DFT results

| Formula | Symmetry | System | Theory | Calculated bandgap [eV] |
|---|---|---|---|---|
| Ba3Sr | P-6m2 | (11-20) surface, 8.6 Å film | LDA (VWN) | 0.00 |